Task: estimate the LAK on r²SCAN geometries result for an In atom (bonded to 5 O at 2.12 to 2.26 Å) in non-crystalline In–Ga–Zn oxide with [In]:[Ga]:[Zn] = 3:1:1 (pristine structure from quench run 3) (remark: such values missed their lab check, which had only other elements; a learned potential made the glass).
Answer: quadrupole coupling C_Q of ¹¹⁵In 161 MHz

Q: What does harmonic transition-state theory on r²SCAN+rVV10//rev-vdW-DF2 give for the reaction Mo(N(CH3)2)4* → Mo(CH3NCH2)(N(CH3)2)3* + H* on Mo(321) (remark: the same calculation in rev-vdW-DF2 missed its lab check on barriers; the barrier may be far too high, as the path may not begin at the reactant's lowest pose)?
A: The log10 of the forward rate constant in s⁻¹ (200 °C) is 8.6, the log10 of the forward rate constant in s⁻¹ (300 °C) is 9.4, the log10 of the forward rate constant in s⁻¹ (400 °C) is 10.0, the log10 of the backward rate constant in s⁻¹ (300 °C, per site at unit coverages) is 0.2 and the log10 of the reaction probability per collision from the gas (300 °C) is 0.0.

Q: What does r²SCAN give for Pb on Hf's site in monoclinic HfO2 [P21/c] (net spin 0 μB at charge 0 and 1 μB at charge -1) (remark: one charge is never the lowest (negative U); such values missed their lab check)?
A: The relaxation energy (charge 0, from the geometry of charge -1) is 1.04 eV, the Huang Rhys factor (charge 0, from the geometry of charge -1) is 19, the effective phonon energy (charge 0, along the 0/-1 configuration coordinate) is 49 meV, the relaxation energy (charge -1, from the geometry of charge 0) is 1.08 eV, the Huang Rhys factor (charge -1, from the geometry of charge 0) is 21 and the effective phonon energy (charge -1, along the 0/-1 configuration coordinate) is 46 meV.

Task: estimate the r²SCAN result for a Zn atom (bonded to 4 O; to 5 O without the defect; 3.79 Å from the defect) at an O vacancy holding one H (charge -1; as H on metal; the missing O was bonded to 2 In and 1 Ga; nearest metals In at 1.4 Å, In at 2.1 Å, Ga at 2.7 Å, Ga at 3.2 Å and Zn at 3.2 Å) in InGaZnO₄ in a low-density amorphous state at 5.53 g/cm³ (remark: such values missed their lab check; a learned potential made the glass; it may ionize in a larger cell; metals trap two of the electrons, and in HSE06 such forms are almost never as stable as charge +1).
Answer: quadrupole coupling C_Q of ⁶⁷Zn -20.6 MHz and field-gradient asymmetry η 0.34

Q: What does ωB97M-V//ωB97X-D3(BJ) give for the abstraction HfI₄(g) + SiH₃(g) → HfI₃(g) + SiH₃I(g) (remark: this method missed its lab check on activation energies; a lower saddle may exist; strong spin-orbit coupling is left out)?
A: The activation enthalpy at 298 K (from separated reactants, doublet path) is 31.7 kJ/mol.

Q: What does transition-state theory on ωB97M(2)//PBE0-D3(BJ) give for the gas-phase reaction Sb(NEtMe)3 → Sb(NHMe)(NEtMe)2 + C2H4 (remark: not checked against measurements)?
A: The log10 of the high-pressure rate constant in s⁻¹ (200 °C) is -15.9, the log10 of the high-pressure rate constant in s⁻¹ (300 °C) is -10.8 and the log10 of the high-pressure rate constant in s⁻¹ (400 °C) is -7.2.

Task: estimate the transition-state theory on r²SCAN+rVV10 (no better than guessing on published processes) result for the initial uptake of methoxo(methyl)bis(methylcyclopentadienyl)hafnium after the inhibitor butylphosphonic acid (100 Pa; a layer with a one-molecule gap in each cell wherever it stays) on bare Cu(111) versus amorphous HfO2 with 6.7 OH per nm² (precursor at 10 Pa) (remark: this method missed its lab check on sticking probabilities; first steps on ideal surfaces, not a film's selectivity; one patch of a glass that a learned potential made; this approach missed its lab check on selectivity; uptake on Cu(111) may be too low; uptake on HfO2 is rough).
Answer: log10 of the uptake rate on Cu(111) over that on HfO2 (150 °C) -21.1, log10 of the uptake rate on Cu(111) over that on HfO2 (250 °C) -17.4 and log10 of the uptake rate on Cu(111) over that on HfO2 (350 °C) -14.9

Task: estimate the B2GP-PLYP-D3(BJ)//ωB97X-D3(BJ) result for the gas-phase ion-pair formation e⁻ + nPrOH → CH3CH2CHOH⁺ + H⁻ + e⁻ (parent molecule: 1-propanol) (remark: not checked against measurements).
Answer: thermochemical threshold energy at 0 K 9.92 eV

Q: What does PBEsol + Boltzmann transport give for Al2Ti [Cmmm] (with the a axis shorter than b) (remark: the same calculation in r2SCAN missed its lab check)?
A: The phonon-limited resistivity at 673 K (along a) is 33.8 μΩ cm, the phonon-limited resistivity at 673 K (along b) is 48.6 μΩ cm, the phonon-limited resistivity at 673 K (along c) is 57.7 μΩ cm and the phonon-limited resistivity at 673 K (averaged over directions) is 44.5 μΩ cm.

Q: What does ωB97M-V//ωB97X-D3(BJ) give for the loss of neutral Al from gas-phase Al(AsH₃)⁺ to give AsH₃⁺ (remark: not checked against measurements)?
A: The dissociation energy at 0 K is 4.69 eV.

Q: What does r²SCAN+rVV10 give for the reaction N-SiH2(NHtBu)* + NH3 → N-SiH2(NH2)* + tBuNH2 (co-reactant's ligand exchange; following N-H* + SiH2(NHtBu)2 → N-SiH2(NHtBu)* + tBuNH2; the grafted Si is bonded to one NH of the surface) on β-Si3N4(0001) with 6.0 NH2 and 6.0 NH per nm² (1.50 nm² cell)?
A: The zero-point correction to the activation barrier (from the adsorbed state) is -0.07 eV, the zero-point correction to the transition-state energy (relative to the separated reactants) is 0.01 eV, the zero-point correction to the adsorption energy before reaction is 0.07 eV and the zero-point correction to the reaction energy (from the separated reactants to the separated products) is 0.08 eV.

Q: What does RPBE//r²SCAN+rVV10 give for the reaction 1/2 O2(g) → O(surface) on initially clean TiN(100) after adsorption of 16.8 O atoms per nm² (0.71 nm² supercell) (remark: not checked against measurements; a rebuilt layer, which a real surface needn't reach; the slab may be too thin)?
A: The mean reaction energy (from zero up to this coverage) is -2.88 eV and the mean reaction energy (from 11.2 per nm² up to this coverage) is -3.01 eV.

Task: estimate the r²SCAN+rVV10//rev-vdW-DF2 result for Ti(CH3)2Cp2 adsorbed on Si-terminated C54-TiSi2(111) (remark: the same calculation in rev-vdW-DF2 missed its lab check).
Answer: adsorption energy (negative if bound) -0.70 eV and formation energy (against Ti(s), CH4(g) and H2(g)) 12.04 eV

Task: estimate the LAK on r²SCAN geometries result for an In atom (bonded to 5 O; 2.72 Å from the defect) at interstitial H (charge -1; as a hydroxyl; nearest metals In at 2.4 Å, In at 2.7 Å, In at 2.7 Å, In at 2.7 Å and In at 2.8 Å) in indium zinc oxide (amorphous, 5 In per 1 Zn) (remark: such values missed their lab check, which had only other elements; a learned potential made the glass; it may ionize in a larger cell; metals trap two of the electrons, and in HSE06 such forms are almost never as stable as charge +1).
Answer: quadrupole coupling C_Q of ¹¹⁵In 166 MHz

Q: What does RPBE//rev-vdW-DF2 give for Al(CH₃CH(CH₂)CH₃)2* dissociation to Al(CH₃CH(CH₂)CH₃)* + CH₃CH(CH₂)CH₃* on the mixed Al/Rh termination of RhAl(110) (remark: this method puts whole depositions too far uphill)?
A: The reaction energy (each species adsorbed separately) is -0.33 eV.

Task: estimate the r²SCAN result for a Zn atom (neighbours O at 1.92, 1.94, 1.97 and 2.02 Å; nearest metal Zn at 2.93 Å; 4.67 Å from the defect) at an O vacancy (charge +1; the missing O was bonded to 3 Ga; nearest metals Ga at 1.7 Å, Ga at 2.7 Å, Ga at 3.2 Å, Zn at 3.3 Å and Zn at 3.4 Å) in non-crystalline In–Ga–Zn oxide with [In]:[Ga]:[Zn] = 1:2:1 (remark: not checked against measurements; a learned potential made the glass; the isotropic part lacks core polarization; this form is never the stable one in HSE06).
Answer: isotropic ⁶⁷Zn hyperfine coupling 16.8 MHz, principal ⁶⁷Zn hyperfine value (smallest in size) 16.1 MHz, principal ⁶⁷Zn hyperfine value (middle in size) 16.3 MHz and principal ⁶⁷Zn hyperfine value (largest in size) 18.1 MHz

Q: What does r²SCAN + spin-orbit coupling + Boltzmann transport with a constant mean free path give for ZrIn₂ [No. 141] (r²SCAN geometry) (remark: not checked against measurements)?
A: The transverse orbital magnetoresistance Δρ/ρ (averaged over three axes, with field times mean free path at 100 T nm) is 2.6 %, the transverse orbital magnetoresistance Δρ/ρ (averaged over three axes, with field times mean free path at 1000 T nm) is 61 %, the longitudinal orbital magnetoresistance Δρ/ρ (averaged over three axes, with field times mean free path at 100 T nm) is 1.2 % and the longitudinal orbital magnetoresistance Δρ/ρ (averaged over three axes, with field times mean free path at 1000 T nm) is 27 %.

Task: estimate the r²SCAN + T-matrix and Boltzmann transport result for a Mg-on-C substitution in 4H-SiC [No. 186] (4H phase, quasicubic C site, +2 charge state, spin moment 2 μB, Mg displaced from the lattice site, without scattering by free carriers, defect density 1e20 cm⁻³) (remark: this method missed its lab check on dopants that give free carriers; the defect's scattering is probably a little low; leaves out scattering by the defect's spin or reorientation).
Answer: mean phonon-defect scattering rate (2 THz) 0.96 ns⁻¹, mean phonon-defect scattering rate (3 THz) 33 ns⁻¹, mean phonon-defect scattering rate (4 THz) 72 ns⁻¹, mean phonon-defect scattering rate (6 THz) 110 ns⁻¹, mean phonon-defect scattering rate (8 THz) 200 ns⁻¹ and mean phonon-defect scattering rate (12 THz) 220 ns⁻¹

Q: What does LDA give for wz-AlN with a cation-site B concentration of 2.08% (0 GPa, Al₄₇BN₄₈ quasirandom supercell, single configuration) (remark: the same calculation in HSE06 missed its lab check)?
A: The calculated band gap (counting any defect levels) is 4.42 eV.

Q: What does RPBE on r²SCAN geometries give for Hf-for-Ta substitution in amorphous TaN (avg. over sites) (remark: not checked against measurements; a learned potential made the glass; some hops don't start from their lowest state; sites were chosen for an easy hop of the host's atom)?
A: The binding energy to a neighbouring Ta vacancy (positive if they attract) is 0.26 eV, the barrier to hop into a neighbouring Ta vacancy is 1.03 eV and the activation energy of the vacancy hop relative to Ta's own (barrier difference less binding) is -0.74 eV.

Task: estimate the B2GP-PLYP-D3(BJ)//ωB97X-D3(BJ) result for the gas-phase dissociative electron attachment e⁻ + Te(vinyl)Cl → TeCl + C2H3⁻ (remark: not checked against measurements).
Answer: thermochemical threshold energy at 0 K 2.01 eV

Q: What does HSE06 on r²SCAN geometries give for an O atom (bonded to 1 In and 2 Zn; 3.53 Å from the defect) at interstitial H (charge -1; as H on metal; nearest metals In at 2.0 Å, In at 2.1 Å, Zn at 2.4 Å, Zn at 2.6 Å and Zn at 2.7 Å) in amorphous In-Zn oxide (In:Zn = 1:3) (remark: such values missed their lab check; a learned potential made the glass; usually not the lowest form at this charge)?
A: The quadrupole coupling C_Q of ¹⁷O is 3.97 MHz.

Task: estimate the PBEsol result for the coincidence interface of B20 CoSi(001) with Ru(0001) (5:15 surface unit cells, twist angle 11.6°, in-plane strain in Ru of 2.5% and -1.4%) (remark: the same calculation in r2SCAN missed its lab check; an idealized interface; the interface was relaxed in a higher electronic state; its electronic or magnetic state is unsure).
Answer: work of adhesion 4.02 J/m²

Task: estimate the r²SCAN+rVV10 result for the reaction O-H* + Ru(EtCp)2 → O-Ru(EtCp)* + EtCpH (Ru(EtCp)2 = bis(ethylcyclopentadienyl)ruthenium) at a full inhibitor layer of CF3COOH (bound by CF3COOH + OH* → C2O2F3* + H2O; 3.4 per nm²), less one molecule per cell, on amorphous SiO2 with 4.1 OH per nm² (1.45 nm² cell) (remark: an unconfirmed saddle; one patch of a glass that a learned potential made; the slab has a lower form).
Answer: reacting H-C distance at the transition state 1.31 Å, reacting Ru-O distance at the transition state 2.30 Å, reacting O-H distance at the transition state 1.26 Å, reacting Ru-C distance at the transition state (shortest of 5) 2.18 Å and reacting Ru-C distance at the transition state (longest of 5) 2.89 Å